Calculated properties

* Pb2FeNbO6 in Fm-3m, antiferromagnetic order between adjacent (001) planes: GGA-PBE maximum local spin moment 4.037 μB; vs lab value: PbFe0.5Nb0.5O3 (alloy, rhombohedral perovskite, R3): ordered moment = 0.8 μB (polycrystal, for Fe, 77 K, neutron diffraction)